Computed values

Within PBEsol, Ga2AlAs3 (space group P3m1) (+1.2% biaxial strain in the (0001) plane) is found to have an atomic volume of 23.2 Å^3/atom.
Within PET-OMat-S (machine-learned potential), orthorhombic Co3 Mo3 Ta2 (space group #38) is found to have an atomic volume of 14.5 Å^3/atom.